First-principles data

r²SCAN gives the MoN<sub>6</sub>Ti<sub>5</sub> (100) surface (No. 12) (13.4 Å thick layer) a mean density of states in a window of roughly ±0.2 eV centred on E<sub>F</sub> of 0.438 states/eV per atom.
GGA-PBE gives Ta at the Hf position in Al<sub>4</sub>C<sub>5</sub>Hf<sub>2</sub> (No. 12) (sublattice concentration 1/6) a substitution energy of 0.7 eV.